Computed values

Formula, Symmetry, System, Functional, Longest Nb bond length in the first coordination shell [Å], Strain along the (010) plane normal [%]
YNbSe4, C2/c, +1% biaxial strain in the (010) plane, DFT (r2SCAN), 2.725, -0.866